DFT results

wurtzite GaN with Dy on 33.3% of the cation sites, stress-free, one quasi-random Ga32Dy16N48 cell, single domain; DFT (r2SCAN) (remark: not checked against measurements); elastic constant C11: 234 GPa; elastic constant C12: 123 GPa; elastic constant C13: 115 GPa; elastic constant C33: 220 GPa; elastic constant C44: 62 GPa
amorphous Ga-Zn oxide (Ga:Zn = 1:2), Ga atom (bonded to 4 O; 3.80 Å from the defect) at interstitial H (charge -1; as a hydroxyl; nearest metals Ga at 2.3 Å, Zn at 2.3 Å, Zn at 2.4 Å, Zn at 2.6 Å and Zn at 2.7 Å); DFT (r2SCAN) (remark: not checked against measurements; a learned potential made the glass; metals trap two of the electrons, and in HSE06 such forms are almost never as stable as charge +1; includes a lasting rearrangement of the glass; without the cell's charged background, about 0.2 eV higher per unit of positive charge; with the core hole its sign may differ); initial-state Ga 1s binding-energy shift (relative to its element's mean in the defect-free film): -0.52 eV; initial-state Ga 1s binding-energy shift (relative to the same atom without the defect): 0.11 eV
Pd2MgCa2 (Immm); RPBE (remark: not checked against measurements); squared Drude plasma energy (along a): 27.3 eV²; squared Drude plasma energy (along b): 25.3 eV²; squared Drude plasma energy (along c): 19.6 eV²
PdAl (P213), Al on Pd's site paired with one Pd vacancy; DFT (PBEsol) (remark: the same calculation in r2SCAN missed its lab check on diffusion in compounds); effective formation energy (stoichiometric crystal at 300 °C): 3.15 eV
otherwise H-passivated Ge(001)-(2×1) surface, band of the symmetric Si-H stretch of SiH3 bonded to Ge (2 modes per cell) at the reacting site after the step Si2H6(g) → SiH3* + SiH3* (at the two atoms of one dimer (bare Ge and bare Ge)), 2.6 nm² cell; DFT (PBEsol) (remark: the product may have lower forms); harmonic wavenumber (intensity-weighted mean): 2126 cm-1
gaseous GaEtCl, name: chloro(ethyl)gallium; CCSD(T)//ωB97X-D3(BJ) (remark: not checked against measurements); vertical ionization energy: 7.85 eV; adiabatic ionization energy: 6.88 eV; vertical electron affinity: 1.42 eV; adiabatic electron affinity: 1.91 eV; anion vertical detachment energy: 2.27 eV
amorphous indium-gallium oxide (1:2 In:Ga), Ga atom (bonded to 4 O and 1 H; to 4 O without the defect; 1.94 Å from the defect) at interstitial H (charge -1; as H on metal; nearest metals In at 1.8 Å, Ga at 1.9 Å, Ga at 3.2 Å, In at 3.3 Å and Ga at 3.7 Å); HSE06 on r2SCAN geometries (remark: such values missed their lab check; a learned potential made the glass; usually not the lowest form at this charge); quadrupole coupling C_Q of ⁷¹Ga: 12.7 MHz
gaseous V(SH)2, name: bis(sulfanyl)vanadium; ωB97M-V//ωB97X-D3(BJ) (remark: not checked against measurements; spin-contaminated); vertical ionization energy: 8.71 eV
gaseous Pt(MeCp)Me, name: methyl(methylcyclopentadienyl)platinum; ωB97M-V//ωB97X-D3(BJ) (remark: not checked against measurements; spin-contaminated; lacks the spin-orbit correction); anion vertical detachment energy (the anion is rearranged): 2.26 eV
amorphous Al2O3 on an amorphous In3GaZn2O8 substrate, Al atom (bonded to 5 O at 1.82 to 2.06 Å; 2.3 Å from the defect's centre; 5.5 Å into the amorphous Al2O3 from the interface) at an O vacancy (charge +2; 4.2 Å into the amorphous Al2O3 from the interface) in a stack; PBEsol ΔSCF on HSE06 geometries (remark: atoms' shifts narrowly missed their lab check; one small model of the interface; includes a wider rearrangement of the stack; the frozen core made Al's shifts 12% off in test molecules); core-level Al 2p binding-energy shift (relative to the mean line inside the amorphous Al2O3 without the defect): 0.89 eV; initial-state part of the Al 2p shift (relative to the mean line inside the amorphous Al2O3 without the defect): 0.81 eV; final-state (screening) part of the Al 2p shift (relative to the mean line inside the amorphous Al2O3 without the defect): 0.08 eV
gaseous CrO2F, name: fluorodioxochromium; binary-encounter-Bethe (BEB) theory on Hartree-Fock orbitals with an ωB97M-V threshold (remark: not checked against measurements; its ionization threshold is unsure; Hartree-Fock's electronic state may differ from DFT's); total electron-impact ionization cross section at 100 eV: 5.89 Å²; total electron-impact ionization cross section at 200 eV: 5.51 Å²; total electron-impact ionization cross section at 500 eV: 3.71 Å²; total electron-impact ionization cross section at 1000 eV: 2.38 Å²
V_O near the Al2O3/GaN(0001) interface, 3.6 Å into the amorphous Al2O3 from interface 1, the Ga face, (0001), of GaN against Al2O3, at a site bonded to 3 Al; hybrid DFT (HSE06) (remark: one site in one model; a lower structure may be missing; this method missed its lab check); transition level above valence band of GaN (+2/0): 2.65 eV; transition level below conduction band of GaN (+2/0): 0.56 eV; transition level above valence band of amorphous Al2O3 (+2/0): 3.45 eV; transition level below conduction band of amorphous Al2O3 (+2/0): 1.98 eV
O vacancy in a stack of amorphous HfO2 and amorphous SiO2 between TiN(001) electrodes with 1.7 more O per nm², 2.0 Å from the electrode's outer plane at interface 2 (with the amorphous SiO2), at a site bonded to 1 Si + 1 Ti, 8.6×10¹³ per cm²; DFT (PBEsol) (remark: one site in one model; not checked against measurements); formation energy at the electrode's Fermi level (against O2 molecules): 5.37 eV; scavenging energy to move this site's O into the electrode (negative if favourable) (between the electrode's inner atoms): 6.92 eV; scavenging energy to move this site's O into the electrode (negative if favourable) (in a vacancy of N that the electrode already has): 1.12 eV; energy to move this site's O to the nearer interface (negative if favourable): 3.18 eV
SrF2(111) slab, reaction Sr* + 2 F* → Sr vacancy + SrF2(g) at a top Sr atom (originally bonded to 7 F), 1.29 nm² cell; rev-vdW-DF2//r2SCAN+rVV10 (remark: not checked against measurements); desorption energy of the etch product: 6.22 eV
fragmentation of an isolated Zn(CF3)2 molecule into Zn(CF3)⁻ and CF3 upon electron attachment; B2GP-PLYP-D3(BJ)//ωB97X-D3(BJ) (remark: not checked against measurements); thermochemical threshold energy at 0 K: 1.23 eV
hexagonal vanadium disilicide; RPBE//rev-vdW-DF2; energy of formation: -0.5 eV per atom [expt.: formation enthalpy -125.52 kJ/mol (298 K)]
polar orthorhombic (Pca21) ZrO2 with Te on 6.25% of the cation sites, stress-free, one quasi-random Zr30Te2O64 cell; hybrid DFT (HSE06) (remark: not checked against measurements); lattice constant a: 5.292 Å; lattice constant b: 5.074 Å; lattice constant c: 5.094 Å
SiF4 on p(2×1)-O/Mo(110), 0.5 ML O in threefold hollows, coverage 0.89 per nm², reacted: split into SiF3 (on O) and F (on Mo), 1 Si-F bond opened; r2SCAN+rVV10 (remark: not checked against measurements; other products may be lower); reactive adsorption energy from the gas (negative if exothermic): -0.84 eV
antipolar orthorhombic (Pbca) HfO2 with Ba on 3.12% of the cation sites and compensating vacancies on 1.56% of the O sites, clamped to the polar phase's (001) plane at 0% biaxial strain, in its own lowest orientation, one quasi-random Hf31BaO63 cell; DFT (LDA) (remark: not checked against measurements); energy relative to the polar Pca21 film: -17.0 meV per formula unit
L12 Rh3Nb; r2SCAN + SOC + Boltzmann transport (remark: the same calculation in r2SCAN missed its lab check); phonon-limited resistivity at 295 K: 8.59 μΩ cm; phonon-limited resistivity at 373 K: 11.1 μΩ cm; phonon-limited resistivity at 673 K: 20.8 μΩ cm
reaction Pt(CH3)3Cp(g) + 1/2 Si2H6(g) → PtSi(s) + CpH(g) + 3/2 C2H4(g) + 5/2 H2(g); ωB97M(2) with measured sublimation enthalpies and rev-vdW-DF2's formation energy of the solid (remark: the same calculation in ωB97M-V missed its lab check); reaction enthalpy at 298 K: -1.52 eV
the reaction Ti(NH2)(Cp)* → Ti(Cp)* + NH2* on N/Ti-terminated TiN(100); rev-vdW-DF2 (remark: this method missed its lab check); activation barrier from the adsorbed reactant: 1.86 eV
bare TiSi2 (001) substrate (C54 phase), Cl atom (in Cl3Si; bonded to Si, and to Ti of the surface; one of 2 alike) of reacted SiCl4 (split into Cl3Si (on Si and Ti) and Cl (on Ti)), coverage 0.64 per nm²; r2SCAN ΔSCF on r2SCAN+rVV10 geometries (remark: not checked against measurements; the thin slab distorts; the surface is metastable, as it has a lower form; other products may be lower); core-level Cl 2p3/2 binding-energy shift (relative to Cl bonded to Si in gaseous SiCl4, after adding the adsorbate-free surface's work function): -2.76 eV; initial-state part of the Cl 2p3/2 shift (relative to Cl bonded to Si in gaseous SiCl4, after adding the adsorbate-free surface's work function): -0.05 eV; final-state (screening) part of the Cl 2p3/2 shift (relative to Cl bonded to Si in gaseous SiCl4, after adding the adsorbate-free surface's work function): -2.71 eV
bare Ru(0001) surface, O atom (bonded to O, and to 2 Ru of the surface) of intact adsorbed O2, coverage 0.99 per nm²; RPBE ΔSCF on r2SCAN+rVV10 geometries (remark: not checked against measurements; at best metastable, as a reacted form is lower); core-level O 1s binding-energy shift (relative to O bonded to 2 H in gaseous H2O, after adding the adsorbate-free surface's work function): -3.91 eV
AlCl3 on p(2×1)-O/W(110), 0.5 ML O in threefold hollows, coverage 0.88 per nm², reacted: split into AlCl2 (on O) and Cl (on W), 1 Al-Cl bond opened; vdW-DF2 (remark: not checked against measurements; counts from the monomer, though the vapour can be largely dimers; other products may be lower); reactive adsorption energy from the gas (negative if exothermic): -1.69 eV
SiH3(ads) layer on TiSi(210) (Si-term., b < c < a), 0.97 nm² cell; rev-vdW-DF2 (remark: not checked against measurements); mean formation energy per adsorbate (8.2 per nm², against SiH4(g) and H2(g)): -0.44 eV
Al in place of one Rh atom 2.3 Å below the Al/Rh-terminated RhAl(110) surface; rev-vdW-DF2 (remark: this method missed its lab check on pure metals; reference state: run without spin, though it may be magnetic); segregation energy (from the like site 4.3 Å deep, negative if this site is favored): -0.82 eV
MeNHNH2 adsorbed on bare Cu(111), coverage 1.14 per nm², intact; rev-vdW-DF2 (remark: the same calculation in r2SCAN+rVV10 missed its lab check); adsorption energy (negative if bound): -0.92 eV
amorphous gallium-zinc oxide (5:1 Ga:Zn), H atom (neighbours Ga at 1.61 Å (which has 4 O), Ga at 1.98 Å (4 O); nearest O at 2.44 and 2.60 Å) at an O vacancy holding one H (charge +1; as H on metal; the missing O was bonded to 3 Ga; nearest metals Ga at 1.8 Å, Ga at 2.2 Å, Ga at 2.4 Å, Ga at 3.3 Å and Ga at 3.5 Å); LAK on r2SCAN geometries (remark: such values missed their lab check, which had only other elements; a learned potential made the glass); quadrupole coupling C_Q of ²H: 0.063 MHz; field-gradient asymmetry η: 0.38
diffusion of the Si self-interstitial along the coincidence interface of tetragonal MoSi2(110) with Si-terminated 3C-SiC(111), matched at 4:9 surface cells, rotated by 0.1°, SiC strained by -2% and -2.3%; DFT (PBEsol) (remark: the same calculation in r2SCAN missed its lab check; an idealized interface); segregation energy from the same defect in bulk MoSi2 (negative if bound): -3.11 eV
single Ir adatom on suspended graphene containing a H-passivated divacancy, one H on each of its 4 edge atoms, at the transition state for passing through; r2SCAN+rVV10; deformation energy of the sheet: 5.28 eV
tetragonal-phase (P4mm) PbZr0.5Ti0.5O3(001) with SrO-terminated SrMoO3(001) top and bottom contacts shorted together, 17 cation planes thick, ending in (Zr,Ti)O2, ordered alloy, cubic perovskite SrMoO3 strained to fit the film, abrupt single-domain model; LDA on r2SCAN+rVV10 geometries (remark: not checked against measurements; carriers spilled into the film in r2SCAN+rVV10, so barriers and fields reflect a pinned band edge, not the interface); out-of-plane electric field in the film (negative if it opposes the polarization): -4.6 MV/cm